Compound  Space group  Case  Theory  Remark  Work function [eV]  observed
LaMn$_{2}$Ge$_{2}$  I4/mmm  (1 0 1)-oriented surface, 7.6 Å film  DFT-PBEsol  -  4.27  -
Co  Fm$\bar{3}$m  (1 1 1)-oriented surface, 10.0 Å film  DFT-PBEsol  doubtful  4.35  Co (fcc, Fm-3m): work function 5 eV
CrNbSe$_{2}$S$_{2}$  -  two-dimensional structure  HSEsol  doubtful: this k-mesh is coarse for a metal  5.78  -
Ir2ZnB2  I4/mmm  (101) surface, 5.8 Å film  DFT-PBE  -  4.59  -
TiTaNbC$_{3}$  Imm2  (0 1 0)-oriented surface, 6.7 Å film  rev-vdW-DF2  -  3.77  -
IrTe$_{2}$  -  film, in (100) orientation,, about 10 Å thick  WC  -  4.76  -
WC-type MoN  -  (11$\bar{2}$0)-oriented surface, 8.5 Å film  DFT (LDA)  -  4.45  MoN (phase not stated): work function 5.33 eV (capacitor top electrode material)
AgCuAl$_{2}$  -  film, in (110) orientation,, about 8 Å thick  DFT-r2SCAN  -  4.37  -
Sc$_{3}$InN$_{4}$  C2/m  (0 1 0)-oriented surface, 4.9 Å film  DFT-PBE  -  3.95  -
PtNiGe  I$\bar{4}$m2  (1 0 0)-oriented surface, 9.7 Å film  DFT-PBEsol  -  4.96  -
rutile VO2  P42/mnm  (100) surface, 6.9 Å film  DFT-PBE  -  5.79  VO2 (P21/c): work function 4.81 eV
SbVSe$_{4}$  P2/m  two-dimensional structure, 2 layers  optB86b-vdW  doubtful  5.46  -